Calculated properties

Compound & System & Method & Remark & Result \\
\hline
SiHOH(ads) → OH(ads) + SiH(ads) on Mo(111) & - & harmonic transition-state theory on rev-vdW-DF2 & this method missed its lab check on barriers & log10 of the forward rate constant in s⁻¹ (200 °C) 9.4; log10 of the forward rate constant in s⁻¹ (300 °C) 10.1; log10 of the forward rate constant in s⁻¹ (400 °C) 10.6; log10 of the backward rate constant in s⁻¹ (300 °C, per site at unit coverages) 7.2 \\
H-elimination step cyclo[CH₂CH₂CH₂CH₂CH₂CH₂]* → cyclo[CH₂CH₂CH₂CH₂CH₂CH]* + H* on an Rh(111) slab & - & harmonic transition-state theory on RPBE//rev-vdW-DF2 & the reactant is unbound in this method, so this means little & log10 of the forward rate constant in s⁻¹ (200 °C) 4.4; log10 of the forward rate constant in s⁻¹ (300 °C) 5.9; log10 of the forward rate constant in s⁻¹ (400 °C) 6.9 \\
the reaction C2H4* → 2 CH2* on Al-terminated RuAl(100) & - & harmonic transition-state theory on optB88-vdW//rev-vdW-DF2 & the same calculation in rev-vdW-DF2 missed its lab check on barriers & log10 of the forward rate constant in s⁻¹ (200 °C) -8.3; log10 of the forward rate constant in s⁻¹ (300 °C) -4.4; log10 of the forward rate constant in s⁻¹ (400 °C) -1.7; log10 of the backward rate constant in s⁻¹ (300 °C, per site at unit coverages) 0.6; log10 of the reaction probability per collision from the gas (300 °C) -12.3 \\
elementary step CH₃CH₂CH₂* + * → CH₃CHCH₂* + H* on Ru(0001) & - & harmonic transition-state theory on r2SCAN+rVV10//rev-vdW-DF2 & the same calculation in rev-vdW-DF2 missed its lab check on barriers & log10 of the forward rate constant in s⁻¹ (200 °C) 12.9; log10 of the forward rate constant in s⁻¹ (300 °C) 12.9; log10 of the forward rate constant in s⁻¹ (400 °C) 12.9; log10 of the backward rate constant in s⁻¹ (300 °C, per site at unit coverages) 6.9 \\
the reaction cyclo[CH(SiCl3)CHCHCHCH]* → (Cp)* + SiCl3* on Si-terminated hexagonal MoSi2(10-11) & - & harmonic transition-state theory on r2SCAN+rVV10//rev-vdW-DF2 & the same calculation in rev-vdW-DF2 missed its lab check on barriers & log10 of the forward rate constant in s⁻¹ (200 °C) -9.6; log10 of the forward rate constant in s⁻¹ (300 °C) -5.4; log10 of the forward rate constant in s⁻¹ (400 °C) -2.5; log10 of the backward rate constant in s⁻¹ (300 °C, per site at unit coverages) -3.6; log10 of the reaction probability per collision from the gas (300 °C) -11.0 \\
reaction Ir(EtCp)(chd)* + O* → Ir(cyclo[C(CHCH3)CHCHCHCH])(chd)* + OH* on Ir(211) & chd: 1,3-cyclohexadiene & harmonic transition-state theory on r2SCAN+rVV10//rev-vdW-DF2 & the same calculation in rev-vdW-DF2 missed its lab check on barriers & log10 of the forward rate constant in s⁻¹ (200 °C, per site at unit coverages) -7.5; log10 of the forward rate constant in s⁻¹ (300 °C, per site at unit coverages) -4.0; log10 of the forward rate constant in s⁻¹ (400 °C, per site at unit coverages) -1.4; log10 of the backward rate constant in s⁻¹ (300 °C, per site at unit coverages) -12.7 \\
cleavage of hydrogen from surface-bound SiHF, with SiF and H both staying adsorbed, on C54-TiSi₂(111) terminated by silicon & - & harmonic transition-state theory on rev-vdW-DF2 & this method missed its lab check on barriers; the surface itself rearranges & log10 of the forward rate constant in s⁻¹ (200 °C) 6.7; log10 of the forward rate constant in s⁻¹ (300 °C) 7.7; log10 of the forward rate constant in s⁻¹ (400 °C) 8.4; log10 of the backward rate constant in s⁻¹ (300 °C, per site at unit coverages) 9.1 \\
CHCHCHCHCHCHCHC* → CHCHCHCH* + CHCHCHC* on Al-terminated θ-CuAl₂(001) & - & harmonic transition-state theory on rev-vdW-DF2 & this method missed its lab check on barriers & log10 of the forward rate constant in s⁻¹ (200 °C) -1.8; log10 of the forward rate constant in s⁻¹ (300 °C) 0.9; log10 of the forward rate constant in s⁻¹ (400 °C) 2.8; log10 of the backward rate constant in s⁻¹ (300 °C, per site at unit coverages) 4.8 \\
loss of one H atom from adsorbed CH₂CH to the N/Ti-terminated TiN(100) surface, leaving C₂H₂* and H* & - & harmonic transition-state theory on RPBE//rev-vdW-DF2 & - & log10 of the forward rate constant in s⁻¹ (200 °C) -6.7; log10 of the forward rate constant in s⁻¹ (300 °C) -3.5; log10 of the forward rate constant in s⁻¹ (400 °C) -1.3; log10 of the backward rate constant in s⁻¹ (300 °C, per site at unit coverages) 11.8 \\
the reaction CH3CH2NHCH3* → CH3CHNHCH3* + H* on Ni-terminated δ-Ni2Si(100) (axes b < a < c) & - & harmonic transition-state theory on rev-vdW-DF2 & this method missed its lab check on barriers & log10 of the forward rate constant in s⁻¹ (200 °C) 2.8; log10 of the forward rate constant in s⁻¹ (300 °C) 4.6; log10 of the forward rate constant in s⁻¹ (400 °C) 5.8; log10 of the backward rate constant in s⁻¹ (300 °C, per site at unit coverages) 8.0; log10 of the reaction probability per collision from the gas (300 °C) -0.1 \\
the reaction Ta(HBr)NBr2* → TaNBr2* + HBr* on N-terminated ε-TaN(10-11) & - & harmonic transition-state theory on r2SCAN+rVV10//rev-vdW-DF2 & the same calculation in rev-vdW-DF2 missed its lab check on barriers; no saddle, as the path falls straight to the products & log10 of the forward rate constant in s⁻¹ (200 °C) 11.8; log10 of the forward rate constant in s⁻¹ (300 °C) 11.9; log10 of the forward rate constant in s⁻¹ (400 °C) 11.9; log10 of the backward rate constant in s⁻¹ (300 °C, per site at unit coverages) 5.0 \\
the reaction SiHF* → SiF* + H* on Si-terminated CoSi2(111) & - & harmonic transition-state theory on RPBE//rev-vdW-DF2 & - & log10 of the forward rate constant in s⁻¹ (200 °C) 3.8; log10 of the forward rate constant in s⁻¹ (300 °C) 5.4; log10 of the forward rate constant in s⁻¹ (400 °C) 6.6; log10 of the backward rate constant in s⁻¹ (300 °C, per site at unit coverages) 3.5 \\
reaction Ni(iPr-dad)2* → Ni(iPr-dad)* + iPr-dad* on Al/Ni-terminated NiAl(110) & iPr-dad: 1,4-diisopropyl-1,4-diazabutadiene & harmonic transition-state theory on optB88-vdW//rev-vdW-DF2 & the same calculation in rev-vdW-DF2 missed its lab check on barriers; DFT didn't follow the whole path & log10 of the forward rate constant in s⁻¹ (200 °C) 5.6; log10 of the forward rate constant in s⁻¹ (300 °C) 6.8; log10 of the forward rate constant in s⁻¹ (400 °C) 7.6; log10 of the backward rate constant in s⁻¹ (300 °C, per site at unit coverages) -6.6; log10 of the reaction probability per collision from the gas (300 °C) -0.3 \\
conversion of RuF₅* + SiH₃* to RuF₄* + SiH₃F* on the Ru/Si-terminated (110) slab of RuSi in its CsCl-type phase & - & harmonic transition-state theory on RPBE//rev-vdW-DF2 & the saddle has no imaginary mode on a rigid slab; further bonds break past the saddle & log10 of the forward rate constant in s⁻¹ (200 °C, per site at unit coverages) -6.1; log10 of the forward rate constant in s⁻¹ (300 °C, per site at unit coverages) -3.3; log10 of the forward rate constant in s⁻¹ (400 °C, per site at unit coverages) -1.4; log10 of the backward rate constant in s⁻¹ (300 °C, per site at unit coverages) -8.7 \\
the reaction Al(C2H5)3* + TiF4* → Al(C2H5)3F* + TiF3* on Al-terminated γ-TiAl(110) & - & harmonic transition-state theory on RPBE//rev-vdW-DF2 & only an estimate, as no saddle converged & log10 of the forward rate constant in s⁻¹ (200 °C, per site at unit coverages) 5.6; log10 of the forward rate constant in s⁻¹ (300 °C, per site at unit coverages) 7.0; log10 of the forward rate constant in s⁻¹ (400 °C, per site at unit coverages) 7.9 \\
reaction CoCp2* → Co(cyclo[CCHCHCHCH])(Cp)* + H* on Al/Co-terminated CoAl(110) & - & harmonic transition-state theory on r2SCAN+rVV10//rev-vdW-DF2 & the same calculation in rev-vdW-DF2 missed its lab check on barriers; the program warned about an electronic state; the slab's lower magnetic state isn't used & log10 of the forward rate constant in s⁻¹ (200 °C) 12.2; log10 of the forward rate constant in s⁻¹ (300 °C) 12.4; log10 of the forward rate constant in s⁻¹ (400 °C) 12.6 \\